Simulation summary

Fe3Pt6Mn2Ni (space group #12) by HISS (remark: not the ground state; doubtful: the cell isn't fully relaxed) => calculated band gap 0.00 eV
ordered Ba0.5Sr0.5La2ZnO5 (space group #97) by HISS => calculated band gap 5.46 eV
Sc2Ru3Ga (space group #65), in the Sc2Ru3Sn lattice by HSE12s => calculated band gap 0.00 eV
Sc2Ni3Pt (space group #166) by LAK => calculated band gap 0.00 eV